Relaxed structures from a DFT study of the etch step *Al + *OH + HBr(g) → *Al-Br + H2O(g) (HBr turning OH into H2O) on hydroxylated α-Al2O3(1-102), with 4.1 terminal OH and 4.1 bridging OH per nm²

They can include metastable forms and reference structures, such as a clean host or a free molecule. Learned potentials proposed many of the starting structures, and made any amorphous part.

A slab (Al60BrH19O99), relaxed in r2SCAN+rVV10 with the first 65 atoms held:
179
Lattice="10.7983 0 0 0.6738 11.2722 0 0 0 27.5" pbc="T T F"
H 9.309 0.597 6
H 5.128 2.852 6.002
H 0.938 5.106 6
H 7.551 7.364 6.001
H 3.372 9.616 6.002
O 9.184 0.006 6.743
O 5 2.26 6.744
O 0.815 4.515 6.743
O 7.428 6.771 6.744
O 3.245 9.024 6.744
H 6.199 1.309 7.363
H 2.016 3.564 7.362
H 8.631 5.818 7.363
H 4.444 8.073 7.362
H 11.059 10.328 7.363
O 6.59 0.655 8.027
O 2.406 2.909 8.026
O 9.019 5.164 8.027
O 4.834 7.418 8.027
O 0.65 9.673 8.026
O 1.939 0.255 8.116
O 8.552 2.51 8.116
O 4.368 4.764 8.116
O 10.981 7.018 8.116
O 6.796 9.273 8.116
Al 8.48 0.653 8.254
Al 4.296 2.907 8.255
Al 10.91 5.162 8.255
Al 6.725 7.416 8.255
Al 2.541 9.671 8.255
Al 1.013 1.689 8.575
Al 7.627 3.944 8.575
Al 3.443 6.198 8.575
Al 10.056 8.452 8.575
Al 5.872 10.707 8.576
O 10.252 0.896 9.113
O 4.387 1.123 9.067
O 6.068 3.15 9.114
O 0.202 3.378 9.067
O 1.883 5.405 9.114
O 6.816 5.633 9.067
O 8.497 7.659 9.114
O 2.631 7.887 9.067
O 4.312 9.914 9.114
O 9.245 10.141 9.067
Al 2.867 0.288 9.807
Al 9.481 2.543 9.807
Al 5.297 4.797 9.807
Al 1.112 7.052 9.807
Al 7.726 9.306 9.807
Al 6.195 1.466 9.877
Al 2.01 3.721 9.877
Al 8.624 5.976 9.878
Al 4.439 8.23 9.877
Al 11.053 10.484 9.877
O 7.992 1.322 10.22
O 1.82 1.793 10.235
O 3.807 3.576 10.22
O 8.433 4.047 10.235
O 10.421 5.831 10.22
O 4.249 6.301 10.235
O 6.236 8.085 10.22
O 10.862 8.556 10.235
O 2.051 10.34 10.22
O 6.678 10.811 10.236
O 10.096 2.154 11.537
O 5.91 4.405 11.54
O 1.727 6.663 11.536
O 8.34 8.917 11.537
O 4.157 11.172 11.539
O 5.492 1.721 11.56
O 1.308 3.977 11.557
O 7.92 6.229 11.558
O 3.737 8.485 11.558
O 10.35 10.74 11.557
Al 8.587 0.924 11.901
Al 1.106 2.06 11.93
Al 4.402 3.179 11.902
Al 7.718 4.313 11.931
Al 11.016 5.434 11.901
Al 3.536 6.569 11.931
Al 6.831 7.687 11.901
Al 10.149 8.823 11.93
Al 2.649 9.943 11.901
Al 5.965 11.078 11.931
O 7.096 0.095 12.634
O 1.233 0.348 12.612
O 2.913 2.347 12.629
O 7.844 2.601 12.611
O 9.525 4.603 12.629
O 3.661 4.856 12.612
O 5.342 6.855 12.63
O 10.274 7.112 12.609
O 1.159 9.112 12.628
O 6.089 9.366 12.61
Al 3.039 0.637 13.314
Al 6.354 1.773 13.344
Al 9.653 2.892 13.309
Al 2.169 4.027 13.338
Al 5.467 5.144 13.315
Al 8.783 6.28 13.339
Al 1.284 7.401 13.309
Al 4.599 8.535 13.341
Al 7.898 9.652 13.309
Al 11.216 10.788 13.34
O 4.848 0.546 13.715
O 9.451 0.974 13.68
O 0.663 2.795 13.702
O 5.264 3.227 13.695
O 7.274 5.047 13.708
O 1.079 5.485 13.681
O 3.092 7.305 13.704
O 7.694 7.736 13.682
O 9.707 9.56 13.702
O 3.512 9.994 13.685
O 2.337 0.907 15.013
O 6.953 1.387 15.029
O 8.938 3.16 15.001
O 2.764 3.63 15.015
O 4.756 5.411 15.01
O 9.378 5.887 15.018
O 0.568 7.671 15.001
O 5.196 8.137 15.019
O 7.184 9.916 14.999
O 1.017 10.397 15.02
Al 5.456 0.134 15.438
Al 8.761 1.227 15.361
Al 1.281 2.403 15.431
Al 4.555 3.487 15.375
Al 7.892 4.662 15.439
Al 0.372 5.749 15.358
Al 3.705 6.919 15.437
Al 6.99 7.991 15.362
Al 10.322 9.172 15.434
Al 2.812 10.251 15.369
O 0.501 4.061 16.118
O 7.119 6.307 16.126
O 2.935 8.566 16.129
O 9.552 10.815 16.122
O 10.561 1.573 16.166
O 4.702 1.813 16.178
O 6.364 3.823 16.206
O 2.177 6.089 16.167
O 8.801 8.334 16.174
O 4.614 10.591 16.179
Al 3.13 1.01 16.693
Al 9.748 3.261 16.662
Al 5.562 5.525 16.671
Al 1.375 7.774 16.666
Al 7.996 10.014 16.662
Al 6.493 2.012 16.944
Al 2.24 4.31 16.974
Al 8.89 6.552 16.993
Al 4.704 8.808 16.999
Al 11.322 11.061 16.99
O 6.395 0.173 17.1
O 2.198 2.451 17.119
O 8.821 4.694 17.119
O 4.635 6.955 17.125
O 11.248 9.207 17.122
O 8.363 2.033 17.198
O 4.124 4.332 17.191
O 10.776 6.555 17.212
O 6.596 8.801 17.211
O 2.412 11.063 17.223
H 8.756 1.386 17.879
H 4.407 3.746 17.937
H 0.367 5.903 17.882
H 6.987 8.149 17.879
H 2.802 10.408 17.891
O 9.931 0.455 18.483
O 1.553 4.953 18.49
O 8.176 7.198 18.495
O 3.986 9.459 18.494
Br 5.793 2.619 19.183
H 1.458 4.385 19.254
H 8.057 6.622 19.251
H 3.927 8.93 19.288
H 10.484 11.181 19.26
